DFT results

BiGaIr2S6 (P21/m), interstitial S by HSE (remark: further charges may be stable) → charge-state transition level (0/2−) referenced to the VBM 1.45 eV, charge-state transition level (0/2−) under the CBM 0.19 eV
AgAl₂CuTe₄ (I4̄2m, no. 121), V_Ag center, in the growth that favours it most by r2SCAN+rVV10 with HSE06 band edges → E_form (E_F at midgap) -0.27 eV
AgMnTe₄ (C2/m, no. 12) by r2SCAN+rVV10 → calculated E_g (with SOC) 0.00 eV
AgBi₀.₇₅In₀.₂₅Se₂ (R3̄m, no. 166), statistically disordered mixed crystal by r²SCAN → cell volume per atom 24.2 Å3/atom
ZnTe (zinc telluride), B diffusing interstitially, zinc-blende, -1 charge state by r²SCAN (remark: this method missed its lab check) → ΔE_m for three-dimensional migration 0.68 eV
cubic double perovskite barium magnesium tungstate(100) surface, outermost layer O, subsurface 2 Ba, from the bulk band edges by HSE → valence band maximum below the vacuum level 4.90 eV
AsIn₃P₂(010) surface (Cc, no. 9), outermost layer In₂AsP, subsurface In₂P₂, from the bulk band edges by HSE → E_vac − E_CBM 4.38 eV
CaGa₂O₄ (monocalcium gallate) (Pna2₁, no. 33), (110) surface, outermost layer half a layer of O, subsurface 2 O and Ga by r²SCAN → surface formation energy 0.93 J m-2
Sc₄Se₃Si(101) surface (I4/mmm, no. 139), outermost layer half a layer of ScSe, subsurface ScSe and ScSi by r²SCAN → electron work function 3.06 eV
GdPd2Si (Pnma), (100) surface, ending in Gd over Si by r²SCAN → shift of the outer Gd atoms toward the vacuum, relative to the slab midplane -0.22 angstrom
Ga2VMoO6 (C2/c), (100) surface, ending in Ga over O, from the bulk band edges by HSE → E_vac − E_CBM 3.57 eV
ordered Cd₀.₅Zn₀.₅Se (R3m, no. 160), Se_Cd center by r2SCAN+rVV10 with HSE06 band edges (remark: further charges may be stable) → no. of unpaired e⁻ (charge +2) 0.00, no. of unpaired e⁻ (charge +1) 1, no. of unpaired e⁻ (charge 0) 0.00, no. of unpaired e⁻ (charge -2) 0.00